DFT results

Crystal, Space group, System, Method, Ionization potential [eV]
LiFeP2O7, C2, (20-1) surface, r²SCAN+U, 7.43
lithium tetrahydridoborate (LiBH4), "P42/m, No. 84", (100)-oriented surface, DFT-r2SCAN, 7.61
CsCuHfS3 (100), "P21/m, No. 11", -, DFT-r2SCAN, 1.21
Ba4Bi2Te, I-42d, (100) surface, DFT-r2SCAN, 3.56